We ran r2SCAN meta-GGA on oxygen vacancy in amorphous indium–zinc oxide (In:Zn atomic ratio 5:1) (21 sampled electron trap sites, E_F at the CBM) (remark: a learned potential made the glass; not checked against measurements) and found that its proportion of sites with equilibrium charge state 0 is 5 %.